Computed values

We ran HSE06 with spin-orbit coupling on RbZnSb (P63/mmc) and found that its HSE06 spin splitting at the conduction band minimum is 0.000 meV, its Eg (HSE06+SOC) is 0.92 eV, its valence-band-edge spin splitting calculated with HSE06 is 0.000 meV, its HSE06 Rashba coefficient αR at the CBM is 0.00 eV Å, its VBM Rashba splitting coefficient calculated with HSE06 is 0.00 eV Å and its difference between the minimum direct gap and the fundamental gap (HSE06+SOC) is 0.00 eV. We ran HSE06 with spin-orbit coupling on Cs3Tl(TeO3)2 (P-3) and found that its HSE06 spin splitting at the conduction band minimum is 0.000 meV, its Eg (HSE06+SOC) is 3.33 eV, its valence-band-edge spin splitting calculated with HSE06 is 0.000 meV, its HSE06 Rashba coefficient αR at the CBM is 0.00 eV Å, its VBM Rashba splitting coefficient calculated with HSE06 is 0.00 eV Å and its difference between the minimum direct gap and the fundamental gap (HSE06+SOC) is 0.00 eV.